Calculated properties

According to PBEsol on HSE06 geometries, the C–Y complex (C_O–Y_Zr) in monoclinic ZrO2 (charge +2, spin 1/2, on the O site with 3 Zr at a mean 2.09 Å, about C1 symmetry, nucleus: Zr with 6 O at 2.04 to 2.32 Å and 1 C at 2.54 Å, 2.54 Å from the atom with the most spin) (remark: the isotropic part is numerically unsure by about 3 MHz; the isotropic part lacks core polarization) has an a_iso(⁹¹Zr) of -38.6 MHz.
At the transition-state theory with Eckart tunneling on ωB97M-V//ωB97X-D3(BJ) level, the gas-phase formation of PtClF(CO)2 and SiClF3 from PtCl2(CO)2 and SiF4 via ligand exchange (remark: not checked against measurements) shows a log10 k_HPL at 100 °C (k in cm³/molecule/s) of -32.8, a log10 k_HPL at 200 °C (k in cm³/molecule/s) of -29.0, a log10 k_HPL at 300 °C (k in cm³/molecule/s) of -26.5 and a log10 k_HPL at 400 °C (k in cm³/molecule/s) of -24.7.
At the harmonic transition-state theory on optB88-vdW//rev-vdW-DF2 level, *PtO(CH2CHCH2) → *Pt(CH2CHCH2) + *O over Pt(111) (remark: the same calculation in rev-vdW-DF2 missed its lab check on barriers) shows a log₁₀ of the forward rate constant kf (s⁻¹) at 200 °C of 12.4, a log₁₀ of the forward rate constant kf (s⁻¹) at 300 °C of 12.5, a log₁₀ of the forward rate constant kf (s⁻¹) at 400 °C of 12.5 and a lg(k_rev/s⁻¹) at 300 °C, site-normalised, unit coverages of 8.3.
According to LAK on r2SCAN geometries, an O atom (bonded to 2 Ga and 1 Zn at 1.81 to 1.89 Å) in amorphous gallium-zinc oxide (1:2 Ga:Zn) (quenched structure 7, no defects) (remark: such values missed their lab check; a learned potential made the glass) has a ¹⁷O NMR quadrupolar coupling parameter C_Q of 4.61 MHz.
According to r²SCAN, a Ga atom (bonded to 5 O; 3.27 Å from the defect) at interstitial H (charge -1; as H on metal; nearest metals Zn at 1.7 Å, In at 1.8 Å, Zn at 2.8 Å, Ga at 3.1 Å and In at 3.2 Å) in amorphous indium gallium zinc oxide with an atomic ratio of In:Ga:Zn = 3:1:1 (remark: such values missed their lab check; a learned potential made the glass; usually not the lowest form at this charge) has a ⁷¹Ga quadrupolar coupling constant C_Q of 14.3 MHz and an electric field gradient asymmetry parameter of 0.30.
According to LAK on r2SCAN geometries, an O atom (bonded to 2 Ga and 1 Zn; 3.84 Å from the defect) at an O vacancy (charge +2; the missing O was bonded to 2 In, 1 Ga and 1 Zn; nearest metals Ga at 2.1 Å, In at 2.3 Å, Zn at 2.6 Å, In at 3.1 Å and Zn at 3.3 Å) in amorphous In-Ga-Zn oxide (In:Ga:Zn = 1:2:1) (remark: such values missed their lab check; a learned potential made the glass; the sign means little, as η is near 1) has a ¹⁷O NMR quadrupolar coupling parameter C_Q of -4.51 MHz.
At the RPBE on r2SCAN geometries level, Au substituting for W in amorphous Ru46W28N26 (averaged over sites) (remark: not checked against measurements; a learned potential made the glass; only 2 sites gave a value; sites were chosen for an easy hop of the host's atom) shows a ΔE‡ for the hop into a neighboring W vacancy of 1.18 eV.
At the HSE06 ΔSCF on r2SCAN+rVV10 geometries level, an I atom (bonded to B; one of 3 alike) of intact adsorbed BI3 on α-cristobalite SiO2(101) surface with 4.9 single silanol groups per nm² (at a coverage of 0.61/nm²) (remark: its lab check passed, but had no case like this) shows an I 3d5/2 core-level binding energy (CLBE, from the surface's pre-adsorption vacuum level, aligned to one measured peak) of 625.59 eV.
According to optB88-vdW//rev-vdW-DF2, the reaction Al(CH3)2Cl* → Al(CH3)Cl* + CH3* on Al/Ni-terminated NiAl(110) precovered with 3.0 (EtCp) per nm² (surface cell area 1.64 nm²) (remark: the same calculation in rev-vdW-DF2 missed its lab check on clean surfaces' barriers) has an ETS − E(gas-phase reactant) of 0.55 eV.
According to GGA-PBEsol, antipolar orthorhombic (Pbca) Hf0.5Zr0.5O2 with Mg on 6.25% of the cation sites and compensating vacancies on 3.12% of the O sites (clamped to the polar phase's (001) plane at -2% biaxial strain, in its own lowest orientation, one quasi-random Hf15Zr15Mg2O62 cell) (remark: not checked against measurements) has a smallest pseudocubic lattice constant of 4.939 Å, an intermediate pseudo-cubic cell parameter of 5.110 Å and a max(apc, bpc, cpc) of 5.215 Å.
At the rev-vdW-DF2 level, Hf(CpH)Cl2 adsorbed on Hf/N-terminated HfN(100) shows a maximum Hf-Cl bond length within the adsorbate of 2.52 Å.
At the ωB97M-V/SMD//B3LYP-D4 level, the aqueous cleavage of the Si-O bond of Si(SiH3)3-OH (a cluster model of silicon) by water (helped by H3PO4) (direct reaction in 1 M etchant without forming an adduct, 3 extra explicit solvent waters) (remark: this method missed its lab check) shows a gas-phase electronic energy component of the Gibbs free energy of activation at 25 °C of 20.6 kJ/mol, a continuum solvation contribution to ΔG‡ at 25 °C of -10.5 kJ/mol, a zero-point vibrational energy (ZPVE) contribution to the Gibbs energy of activation at 25 °C of 4.3 kJ/mol, a thermal enthalpy contribution to the Gibbs free energy of activation at 25 °C of -2.3 kJ/mol and a -TΔS term in the Gibbs free energy barrier at 25 °C of 61.1 kJ/mol.
At the r2SCAN on HSE06 geometries level, the Te–F complex (Te_Si–F_i) in Si-I (charge 0, spin 1/2, about C3v symmetry, nucleus: Si with 1 F at 1.72 Å, 3 Si at 2.36 Å and 1 Te at 2.90 Å, 4.5 Å from the atom with the most spin) (remark: the cell is far too small for this state; sensitive to the k-mesh; rough, as it's sensitive to the k-mesh; the isotropic part lacks core polarization) shows a ²⁹Si Fermi contact term of -32.2 MHz and a ²⁹Si dipolar hyperfine coupling T (A∥ = a_iso + 2T) of 0.11 MHz.
At the PBE0-D3(BJ)/SMD//B3LYP-D4 level, Ge-O bond rupture in the SiGe-oxide model cluster Ge(OH)F2-OSiH3 by the F⁻ anion in aqueous media (with 3 extra explicit water molecules and 1 M etchant, via an associative route other than the lowest route identified) (remark: this method missed its lab check) shows a maximum Gibbs energy rise from the reactants or any minimum to a later transition state at 25 °C of 35.6 kJ/mol.
According to r²SCAN, the Ga–vacancy complex (Ga_As–V_As) in cubic GaAs (net charge +1 e) (remark: such values missed their lab check; one k-point can split like atoms by about 0.3 eV) has an As 3d initial-state CLS (binding-energy scale, perfect-crystal reference) of one atom at a distance of 6.5 Å from the defect centre of 0.33 eV.
At the B3LYP-D4/C-PCM with no outer waters level, [GaF3(OH)(H2O)]− in water (trigonal bipyramidal, S = 0) shows a minimum Ga–F bond length of 1.839 Å, a maximum Ga–F bond length of 1.867 Å, a Ga–OH distance of 1.845 Å and a Ga–O(H2O) bond length of 2.296 Å.
At the transition-state theory on r2SCAN+rVV10 level, a single Pb adatom on a MoTe2 monolayer (remark: this method missed its lab check on barriers; the prefactor is assumed, and may be tenfold off; only a scale, as the barrier is under 3 kT) shows a hop frequency per pathway in the easiest direction at 250 °C of 7e+11 s⁻¹ and a hop frequency per pathway in the easiest direction at 400 °C of 1.7e+12 s⁻¹.
According to HSE, the As–Li complex (As_N–Li_Ga) in wurtzite GaN [P63mc, no. 186] (S = 1/2 center, net charge -1, symmetry ~C3v) has a total spin population on the As atoms of 0.47 electrons, a total spin population on the Ga atoms of 0.10 electrons, a total spin population on the Li atoms of 0.04 electrons and a total spin population on the N atoms of 0.39 electrons.
At the PBEsol on HSE06 geometries level, F on O's site next to Zr on Hf's site in monoclinic HfO2 [P21/c] (charge 0, spin 1/2, on the O site with 3 Hf at a mean 2.08 Å, about C1 symmetry, nucleus: Hf with 7 O at 2.06 to 2.24 Å, 3.36 Å from the atom with the most spin) (remark: hardly checked against measurements for such a metal; the isotropic part lacks core polarization) shows a Hf-177 isotropic HFCC of -5.34 MHz and an axial part (A∥ − A_iso)/2 of the ¹⁷⁷Hf hyperfine tensor of 2.72 MHz.
At the RPBE + harmonic transition-state theory on rescaled r2SCAN geometries and vibrations level, C migration by the interstitial mechanism in Pd2Si [P-62m] (in the fastest direction, along [001]) (remark: not checked against measurements; one saddle of the network is mostly a move of host atoms, with an assumed prefactor; one hop wasn't confirmed by a DFT saddle, so a barrier may be higher) shows a log10 of the diffusion coefficient in m²/s at 100 °C of -22.4, a log10 of the diffusion coefficient in m²/s at 400 °C of -15.2, a log10 of the diffusion coefficient in m²/s at 800 °C of -11.9, an activation energy for diffusion from the Arrhenius slope at 400 °C of 1.18 eV and a log₁₀[D₀/(m² s⁻¹)] at 400 °C of -6.4.
At the transition-state theory on r2SCAN+rVV10 level, the reaction O-InCl2* + H2O → O-InCl(OH)* + HCl (co-reactant's ligand exchange; following O-H* + InCl3 → O-InCl2* + HCl; the grafted In is bonded to one O and two OH of the surface) on hydroxylated β-Ga2O3(010), with 5.8 terminal OH and 5.8 bridging OH per nm² (1.37 nm² cell) (remark: this method missed its lab check on barriers; the barrier may be largely the molecule's release from another site; the products lie above the transition state) shows a log10 of the rate constant in s⁻¹ from the adsorbed state at 400 °C of 5.4.
At the r2SCAN+rVV10 level, a loss peak (mostly the antisymmetric C-H stretch of CH3 bonded to Ga) in the infrared difference spectrum (after less before, reacting groups only, field normal to the surface, 20 cm-1 line width) of the step O-GaMe2* + H2O → O-GaMe(OH)* + CH4 (earlier: GaMe3 binds at O-H and loses Me as CH4) on a-InGaZnO4 (6.9 OH/nm²) (cell area 1.2 nm²) (remark: such values missed their lab check in r2SCAN+rVV10; one small patch, and a learned potential made the glass; the product may have lower forms) shows a harmonic vibrational frequency of 3099 cm^-1.
At the r²SCAN level, vacancy-mediated Fe diffusion on the B sublattice in c-BN (path: the lowest for long-range travel, charge -3) (remark: not checked against measurements) shows a lowest principal value of the elastic dipole difference, saddle point minus orientation-averaged ground state (positive = expansive) of -7.4 eV, a middle principal value of the elastic dipole difference between the transition state and the orientational average of the ground state, positive for expansion of -2.2 eV and a max. principal value of the migration dipole tensor, transition state minus orientational average of the ground state (> 0 for expansion) of 23.4 eV.
According to optB86b-vdW on r2SCAN geometries, Cr diffusion by exchange with a vacancy in Re [P63/mmc, no. 194] (substitutional on the Re site, paired with V_Re) has a Cr magnetic moment in the lowest-energy configuration of 0 μB.